Calculated properties

crystal, space group, system, functional, elastic Debye temperature [K]
Pd3Cu3Ga2, Pmmm, -, HSE06, 334.6
Rb3ClBr2, P-3m1, -, PBEsol, 148.0
B2 USb, -, -, rVV10, 180.2
TlAgPtF6, P312, -, r2SCAN, 112.7
Lu4AlSiNO8, P21/c, -, PBEsol, 419.4
Bi6Se5, C2/m, -, PBEsol, 154.4
Pt2PbSn, Fdd2, -, PBEsol, 202.9
Rb2TlAuH6, Fm-3m, -, r2SCAN, 238.9
V5W3Pd4, Imm2, -, PET-OMat-S (machine-learned potential), 296.3
Sn2Si4C3Ge3, Pmm2, -, MACE-MPA-0 (machine-learned potential), 376.2
YCdAsO, P4/nmm, fixed YZnAsO cell, PBEsol, 359.9
Ga5C3N, P63mc, -, r2SCAN, 596.2
In6O3N2, C2/m, -, PBEsol, 238.7
Cu5Hg, Cmmm, -, HSE06, 249.2
BaLaFeSnO6, Pc, fixed SrLaFeSnO6 cell, PBEsol, 457.1
TiNb3Ga4, Pmm2, -, PBEsol, 402.5